Simulation summary

Q: What does r²SCAN+rVV10 on rev-vdW-DF2 geometries give for an ordered monolayer of the thiol C12H23F3S (R-SH → RS* + H*, R = 12,12,12-trifluorododecyl, H* on a surface anion) on ZrO<sub>2</sub>(-111) (monoclinic, clean surface) (2.25 molecules/nm², 1 per cell) (remark: not checked against measurements)?
A: The energy of reaction per attached molecule starting from the unfunctionalised substrate and the gas (negative if downhill) is -2.66 eV.

Task: estimate the DFT (r2SCAN) result for an O atom (of a hydroxyl; neighbours In at 2.22 Å (which has 6 O), In at 2.23 Å (6 O), In at 2.27 Å (6 O); H at 0.989 Å; 0.99 Å from the defect) at interstitial H (charge -1; as a hydroxyl; nearest metals In at 2.6 Å, In at 2.7 Å, In at 2.7 Å, In at 2.8 Å and In at 2.9 Å) in non-crystalline In–Ga–Zn oxide with [In]:[Ga]:[Zn] = 2:3:1 (remark: not checked against measurements; a learned potential made the glass; it may ionize in a larger cell; metals trap two of the electrons, and in HSE06 such forms are almost never as stable as charge +1; includes a lasting rearrangement of the glass; without the cell's charged background, about 0.2 eV higher per unit of positive charge; with the core hole its sign may differ).
Answer: O 1s binding energy shift in the initial-state approximation, relative to the O mean in the pristine film 0.16 eV and initial-state O 1s core-level binding energy shift relative to the same atom in the defect-free structure 0.60 eV

Q: What does r²SCAN ΔSCF on HSE06 geometries give for an N atom (bonded to 1 Si at 1.79 Å and 3 Ga at 1.98 to 2.03 Å; bonded to the added Si; 1.5 Å into the GaN from the interface at the Ga face (0001) of GaN) at a Ga dangling bond (backed by three N) with Si in place of the Ga (charge +1; spin moment 1 μB; 1.0 Å into the GaN from the interface at the Ga face (0001) of GaN) in a stack of Al<sub>2</sub>SiO<sub>5</sub> on (0001)-oriented GaN (remark: atoms' shifts narrowly missed their lab check; one small model of the interface; the mean of any spin-split line)?
A: The N 1s chemical shift relative to the same atom in the absence of the defect is 1.12 eV.

Task: estimate the LAK ΔSCF on r²SCAN geometries result for an O atom (neighbours Zn at 2.00 Å (which has 5 O), In at 2.11 Å (6 O), In at 2.15 Å (5 O), In at 2.28 Å (6 O)) in non-crystalline In–Ga–Zn oxide with [In]:[Ga]:[Zn] = 5:1:6 (quenched sample no. 5, free of defects) (remark: not checked against measurements; a learned potential made the glass).
Answer: oxygen 1s core-level binding energy minus its mean value in the film without defects -0.42 eV

Task: estimate the HISS result for oxygen at an interstitial site near the junction of orthorhombic-phase HfO<sub>2</sub>(100) and amorphous SiO<sub>2</sub> (0.1 Å into the orthorhombic HfO2 from interface 1, bonded to 1 Hf + 1 O at charge +1, bonded to 1 Hf + 1 Si at charge -2) (remark: one site in one model; the same calculation in HSE06 missed its lab check).
Answer: effective correlation energy U for defect charge q = 0 1.15 eV and effective correlation energy U for defect charge q = -1 -1.28 eV

Q: What does HSE06 on r²SCAN geometries give for an O atom (bonded to 2 Ga and 1 Zn; to 2 Ga without the defect; 2.66 Å from the defect) at interstitial H (charge -1; as H on metal; nearest metals Zn at 1.6 Å, Ga at 1.8 Å, Ga at 2.9 Å, Zn at 3.1 Å and Zn at 3.2 Å) in amorphous Ga-Zn oxide (Ga:Zn = 2:1) (remark: such values missed their lab check; a learned potential made the glass; usually not the lowest form at this charge)?
A: The nuclear quadrupole coupling constant C_Q of ¹⁷O is -5.12 MHz.

Task: estimate the PBEsol on HSE06 geometries result for the Zn<sub>Al</sub>–C<sub>O</sub> center in sapphire (Al<sub>2</sub>O<sub>3</sub>) (charge +2, spin 1/2, about C1 symmetry, nucleus: Zn with 3 O at 1.85 to 2.13 Å and 1 C at 2.11 Å, part of the defect, 2.11 Å from the atom with the most spin) (remark: the isotropic part lacks core polarization).
Answer: ⁶⁷Zn Fermi contact parameter a 53.3 MHz and ⁶⁷Zn anisotropic hyperfine constant b (A∥ = a + 2b) 5.15 MHz

Q: What does hybrid DFT (HSE06) give for the Zn<sub>Al</sub>–C<sub>N</sub> center in AlN (energetically preferred configuration in each charge state) (remark: not checked against measurements)?
A: The lowest principal value of the force dipole tensor at defect charge q = -1, Fermi level at the top of the valence band (positive when it dilates the crystal) is 0.4 eV, the intermediate principal double-force moment of the defect (elastic dipole, positive = expansive), charge -1, Fermi level at the top of the valence band is 16.0 eV and the largest elastic dipole eigenvalue at charge -1, Fermi energy at the valence-band maximum (positive if the lattice expands) is 16.0 eV.

Q: What does DFT (r2SCAN) give for a Ga atom (with a share of the trapped electrons; neighbours O at 1.91, 1.91 and 1.98 Å; nearest metal In at 2.68 Å; 2.96 Å from the defect) at interstitial H (charge -1; as a hydroxyl; nearest metals Ga at 2.4 Å, Zn at 2.4 Å, In at 2.7 Å, Ga at 3.0 Å and Ga at 3.0 Å) in non-crystalline In–Ga–Zn oxide with [In]:[Ga]:[Zn] = 1:3:2 (remark: such values missed their lab check; a learned potential made the glass; metals trap two of the electrons, and in HSE06 such forms are almost never as stable as charge +1; the sign means little, as η is near 1)?
A: The ⁷¹Ga QCC (C_Q) is 19.7 MHz and the EFG asymmetry parameter η is 0.99.

Task: estimate the rev-vdW-DF2 result for solid V(S2CNEt2)3 (molecular crystal, space group P21/c, Z = 4 in the primitive cell) (remark: this method missed its lab check on differences between like compounds; this functional's sublimation energies depend on the pseudopotentials).
Answer: electronic energy change on sublimation (no vibrational terms) 207.4 kJ mol⁻¹, estimated sublimation enthalpy ΔH<sub>sub</sub> at 298 K (static ΔE<sub>sub</sub> − 2RT) 202.4 kJ mol⁻¹, cohesive energy of the crystal relative to unrelaxed molecules 223.5 kJ mol⁻¹ and intramolecular energy change on going from the crystal conformation to the relaxed gas-phase conformation -16.1 kJ mol⁻¹

Q: What does binary-encounter-Bethe (BEB) theory on Hartree-Fock orbitals with an ωB97M-V threshold give for gaseous PH2 (name: phosphorus dihydride) (remark: this method missed its lab check)?
A: The maximum total ionisation cross section by electron impact is 4.66 Å².

Q: What does DFT (r2SCAN) give for the point defect Sn<sub>Ti</sub> in anatase (TiO<sub>2</sub>) (N↑ − N↓ equivalent to 1 μB at q = +1 and 0 μB at q = 0) (remark: one charge would lose its carrier to a band)?
A: The mass-weighted atomic displacement between the relaxed +1 and 0 charge states is 1.96 amu^½ Å and the largest single-atom relaxation between charge states +1 and 0 is 0.14 Å.

Task: estimate the r²SCAN+rVV10 result for the etch step SOCl2(g) → Cl (on 2 Ga) + SOCl (on 1 Ga and 1 O) (SOCl2 breaking its S-Cl bond) on β-Ga<sub>2</sub>O<sub>3</sub>(010) surface without terminating groups (1.37 nm² surface cell) (remark: the surface is metastable, as it has a lower form).
Answer: ZPE(TS) − ZPE(adsorbed reactant) -0.01 eV, vibrational zero-point correction to the saddle-point energy relative to the infinitely separated reactants 0.02 eV, ZPE correction to the reactant adsorption energy 0.03 eV and ΔE<sub>ZPE</sub> for forming the product from the separated reactants 0.05 eV

Q: What does LAK with a full core hole on r²SCAN geometries give for an O atom (neighbours Ga at 1.85 Å (which has 4 O), Ga at 1.87 Å (4 O), Zn at 1.94 Å (3 O); 2.62 Å from the defect) at an O vacancy (charge 0; the missing O was bonded to 2 In, 1 Ga and 1 Zn; nearest metals Zn at 1.7 Å, In at 2.1 Å, In at 2.1 Å, Ga at 2.5 Å and In at 3.3 Å) in non-crystalline In–Ga–Zn oxide with [In]:[Ga]:[Zn] = 1:2:1 (remark: such values missed their lab check; a learned potential made the glass)?
A: The change in oxygen K-edge X-ray absorption onset energy from that of the same atom without the defect is 0.05 eV and the O K-edge absorption centroid shift relative to the same atom without the defect is -0.19 eV.

Task: estimate the hybrid DFT (HSE06) result for an extra hydrogen atom in an interstitial position near the boundary between HfO<sub>2</sub>/SiO<sub>2</sub> and the (001) face of Si<sub>0.75</sub>Ge<sub>0.25</sub> strained to match silicon (1.4 Å into the amorphous SiO2 from interface 4, the lower (001) face of Si0.75Ge0.25 against SiO2, bonded to 1 Si at charge +1, bonded to 1 Si at charge -1) (remark: one site in one model; its rebonding leaves an atom further out short of a bond).
Answer: total spin moment in charge state 0 1 μB, nearest-neighbor distance of the H atom, to Si, charge state 0 1.485 Å, q<sub>IAO</sub>(H), charge state 0 -0.13 e and largest Hirshfeld atomic magnetic moment, on Ge, in charge state 0 0.46 μB

Q: What does hybrid DFT (HSE06) give for Mg and Mo co-doped wurtzite GaN (37.5% and 12.5% of cation sites, respectively) (fully relaxed, single Ga<sub>24</sub>Mg<sub>18</sub>Mo<sub>6</sub>N<sub>48</sub> SQS) (remark: this method missed its lab check)?
A: The calculated band gap (counting any defect levels) is 0.9 eV.

Q: What does DD-r²SCAN give for the Vac<sub>O</sub>–Si<sub>Hf</sub> center in monoclinic HfO<sub>2</sub> (on O bonded to 3 Hf at 2.08 Å on average, magnetization 0 μB per cell at charge -2 and 1 μB per cell at charge -3, not the lowest-energy form at charge -2) (remark: it has rearranged away from the named sites; a lower electronic state was found; one charge is never the lowest (negative U); the host also self-traps holes; such values missed their lab check)?
A: The vertical emission energy for radiative hole capture at charge state -3 is 4.14 eV.

Q: What does r²SCAN+rVV10 give for a fluorinated hexagonal La<sub>2</sub>O<sub>3</sub>(0001) model with F, restructured, at a HF coverage of 6.7 per nm² (1.20 nm² surface cell) (remark: a rebuilt layer, which a real surface needn't reach; from a provisional projection)?
A: The avg. ICOHP (O–La back bonds, intact), before modification, surface O binding 1 added H is -4.11 eV and the bond-averaged ICOHP for intact back bonds from surface O with 1 added H to neighboring La, after modification is -3.10 eV.

Q: What does LAK on r²SCAN geometries give for cubic SrTiO<sub>3</sub> (Pm-3m) with La at 3.7% of the Sr positions and a dopant density of 6.2 × 10²⁰ /cm³ (neutral dopants arranged periodically, fixed undoped r2SCAN cell, without spin-orbit interaction) (remark: not checked against measurements; forms that distort the whole host were lower)?
A: The free-electron-to-donor ratio n/N<sub>D</sub> is 1.

Q: What does r²SCAN-D4//ωB97X-D3(BJ) give for the gas-phase abstraction SiH(CH3)3 + CF3 → Si(CH3)3 + CHF3?
A: The heat of reaction ΔH at 298 K is -43.4 kJ mol⁻¹.

Task: estimate the harmonic transition-state theory on r²SCAN+rVV10//rev-vdW-DF2 result for the reaction Ru(acac)2(CO)2* → Ru(acac)2(CO)* + CO* on Al-terminated RuAl(100) (acac: acetylacetonate) (remark: the same calculation in rev-vdW-DF2 missed its lab check on barriers; the barrier may be far too high, as the path may not begin at the reactant's lowest pose).
Answer: log10 of the forward rate constant in s⁻¹ at 200 °C -13.1, log10 of the forward rate constant in s⁻¹ at 300 °C -8.6 and log10 of the forward rate constant in s⁻¹ at 400 °C -5.5

Q: What does HSE06-D3(BJ)//r²SCAN+rVV10 give for the reaction Ga(C2H5)3(g) → Ga(C2H5)2* + C2H5* (dissociative adsorption; Ga(C2H5)2 goes to the N atom and C2H5 to the In atom) at two bonded surface atoms (bare In and bare N) on unpassivated clean InN(10-10) surface (1.61 nm² surface cell) (remark: not checked against measurements)?
A: The reactant adsorption energy (negative if bound) is -2.36 eV and the reaction energy relative to the separated reactants is -3.07 eV.

Task: estimate the DFT-PBEsol result for interstitial F at the coincidence interface of Al-terminated θ-CuAl2(001) with Ti(0001) (A = 1.08 nm² per solute, coincidence lattice of 3:15 surface meshes, azimuthal rotation 15°, Ti strained by 0.1% and -3.6%) (remark: the same calculation in r2SCAN missed its lab check; an idealized interface, with no sites tried inside the Ti; the partner has distorted; may depend strongly on the coverage; the interface was relaxed in a higher electronic state; the conductor would break within itself first; the fracture surfaces are metastable).
Answer: change in Griffith work of interfacial separation per solute atom (Rice-Wang, negative if embrittling), solute on the titanium fracture surface -1.81 eV

Q: What does DD-RSH-CAM give for the point defect Ta<sub>i</sub> in distorted-rutile NbO<sub>2</sub> (I4<sub>1</sub>/a, #88) (remark: this charge state isn't settled)?
A: The nearest-neighbor Ta-O distance (charge state +3) is 2.10 Å and the nearest-neighbor Ta-O distance (charge state +1) is 2.10 Å.